Task: estimate the r²SCAN result for the (01-12) surface plane of SmSc(BO3)2 in R-3, rhombohedral.
Answer: γ$_{surf}$ 0.9 J m-2

Task: estimate the r2SCAN+rVV10 result for monoclinic Sb$_2$TeSe$_2$(401) surface in C2/m.
Answer: γ$_{surf}$ 0.2 J m-2

Task: estimate the r²SCAN result for rhombohedral Zr$_2$TaC(10$\bar{1}$1) surface in R$\bar{3}$m.
Answer: γ$_{surf}$ 1.7 J m-2

Q: What does r²SCAN give for the (21-30) surface of BaAg3Cd2 in P6/mmm?
A: The γ$_{surf}$ is 0.7 J m-2.

Task: estimate the r²SCAN result for cubic Ca$_2$NH(100) surface in Fd$\bar{3}$m.
Answer: γ$_{surf}$ 0.7 J m-2

Q: What does r2SCAN+rVV10 give for tetragonal AgPN$_2$(213) surface in I$\bar{4}$2d (remark: may be polar)?
A: The γ$_{surf}$ is 1.9 J m-2.

Q: What does r²SCAN give for orthorhombic CaMnO$_3$(120) surface in Pnma?
A: The γ$_{surf}$ is 1.5 J m-2.

Q: What does r2SCAN+rVV10 give for tetragonal MgBeSn$_2$P$_4$(213) surface in I$\bar{4}$ (remark: may be polar)?
A: The γ$_{surf}$ is 1.1 J m-2.

Q: What does r2SCAN+rVV10 give for trigonal K$_3$Na(SO$_4$)$_2$(01$\bar{1}$1) surface in P$\bar{3}$m1?
A: The γ$_{surf}$ is 0.5 J m-2.

Task: estimate the r²SCAN result for orthorhombic Y$_5$As$_4$S(010) surface in Immm.
Answer: γ$_{surf}$ 0.7 J m-2

Task: estimate the r2SCAN+rVV10 result for orthorhombic SrIrIn$_2$(041) surface in Cmcm.
Answer: γ$_{surf}$ 1.1 J m-2

Task: estimate the r2SCAN+rVV10 result for orthorhombic Au$_3$AsTe$_4$(011) surface in Pmn2$_1$.
Answer: γ$_{surf}$ 0.3 J m-2

Task: estimate the r²SCAN result for the (100) surface of TaNbO5 in Pnma.
Answer: γ$_{surf}$ 0.7 J m-2

Q: What does r2SCAN+rVV10 give for rhombohedral GeSbTe$_3$(0001) surface in R$\bar{3}$?
A: The γ$_{surf}$ is 0.1 J m-2.

Q: What does r²SCAN give for the (021) surface plane of ErFe2Co2B in Cmm2, orthorhombic?
A: The γ$_{surf}$ is 2.2 J m-2.

Task: estimate the r²SCAN result for the (331) surface of Ti2Ni in Fd-3m.
Answer: γ$_{surf}$ 2.2 J m-2

Task: estimate the r²SCAN result for the (10-11) surface of Sc3TiO6 in R-3 (remark: may be polar).
Answer: γ$_{surf}$ 1.5 J m-2

Q: What does r²SCAN give for the (011) surface of ZnMoO4 in P-1?
A: The γ$_{surf}$ is 0.4 J m-2.

Task: estimate the r2SCAN+rVV10 result for the (001) surface of InO(OH) in Pmn21 (remark: may be polar).
Answer: γ$_{surf}$ 1.1 J m-2

Q: What does r²SCAN give for the (501) surface of Cu2ZnIn2S5 in C2221?
A: The γ$_{surf}$ is 0.6 J m-2.

Task: estimate the r²SCAN result for orthorhombic Sc$_3$ZnC(101) surface in Imma.
Answer: γ$_{surf}$ 1.3 J m-2

Task: estimate the r²SCAN result for the (201) surface of NaFe2Mo2O8(OH)·H2O in Cm.
Answer: γ$_{surf}$ 0.5 J m-2

Task: estimate the r2SCAN+rVV10 result for tetragonal Ga$_2$SnBi$_2$(112) surface in I4/mmm (remark: perhaps lowered by a distortion).
Answer: γ$_{surf}$ 0.4 J m-2

Q: What does r²SCAN give for the (010) surface of CrB-type ScSi in Cmcm?
A: The γ$_{surf}$ is 1.2 J m-2.

Task: estimate the r2SCAN+rVV10 result for the (021) surface of PbCu2O2 in C2/c.
Answer: γ$_{surf}$ 0.8 J m-2

Task: estimate the r²SCAN result for the (010) surface of KTaWO6 in Ima2.
Answer: γ$_{surf}$ 0.9 J m-2

Task: estimate the r²SCAN result for hexagonal Hf$_3$Ti$_2$Al$_3$(21$\bar{3}$0) surface in P6$_3$/mcm.
Answer: γ$_{surf}$ 2.1 J m-2

Task: estimate the r2SCAN+U result for scheelite-type BaMoO$_4$(112) surface in I4$_1$/a.
Answer: γ$_{surf}$ 0.5 J m-2

Q: What does GGA-PBEsol give for tetragonal WB(110) surface?
A: The γ$_{surf}$ is 2.8 J m-2.

Q: What does r²SCAN give for orthorhombic Zn$_3$CrN$_4$(110) surface in Pmn2$_1$ (no spin)?
A: The γ$_{surf}$ is 1.1 J m-2.

Task: estimate the r²SCAN result for monoclinic NiPtSi$_2$(011) surface in P2$_1$/m (no spin).
Answer: γ$_{surf}$ 1.5 J m-2

Task: estimate the r²SCAN result for hexagonal Ti$_2$SiN(10$\bar{1}$0) surface in P6$_3$/mmc.
Answer: γ$_{surf}$ 1.6 J m-2